First-principles data

Task: estimate the DFT (PBEsol) result for IrLa4SSe2 in P2/m, #10.
Answer: electronic DOS in a window of about ±0.4 eV centered on the Fermi energy 0.691 states/eV per atom

Q: What does HSE06 hybrid DFT give for the Sc_Ta defect in Mo2TaTi in P4/mmm, #123 (substitution level 1/8)?
A: The electronic DOS in a window of about ±0.4 eV centered on the Fermi energy is 1.080 states/eV per atom.

Q: What does DFT (PBEsol) give for the Co_Ni defect in Al8NiZr2 in P4/mmm, #123 (substitution level 1/4)?
A: The electronic DOS in a window of about ±0.4 eV centered on the Fermi energy is 0.380 states/eV per atom.

Task: estimate the GAM result for BaGe4Ni2SrZn2 in C222, #21.
Answer: electronic DOS in a window of about ±0.4 eV centered on the Fermi energy 0.531 states/eV per atom and energy relative to the composition-weighted average of SrNiZnGe2 and BaNiZnGe2 in their I-4m2 forms 5.369 meV per atom

Task: estimate the WC result for Ag substituting for Pt (next to 10 Pt and 2 W) in WPt8 in I4/mmm (1 in 24).
Answer: electronic DOS in a window of about ±0.4 eV centered on the Fermi energy 0.778 states/eV per atom

Q: What does r2SCAN+D3(BJ) give for the Cu_Zn defect in PdPt5Zn2 in Pbam, #55 (substitution level 1/8)?
A: The electronic DOS in a window of about ±0.4 eV centered on the Fermi energy is 0.774 states/eV per atom.

Q: What does DFT (PBEsol) give for the N_S defect (site 2 of 4) in a sheet of Mo3S4Se4Ta (substitution level 1/12)?
A: The electronic DOS in a window of about ±0.4 eV centered on the Fermi energy is 0.328 states/eV per atom.

Q: What does HISS give for the Si_Al defect (next to 6 Al and 4 Ni) in Al7CaNi5 in C2, #5 (substitution level 1/14)?
A: The electronic DOS in a window of about ±0.4 eV centered on the Fermi energy is 0.296 states/eV per atom.